Computed values

Task: estimate the PET-OMAD-S+D3(BJ) (machine-learned potential) result for Sn2HfS3Se3 in #156.
Answer: elastic tensor component C44 16.31 GPa and Poisson's ratio (Voigt–Reuss–Hill average) 0.247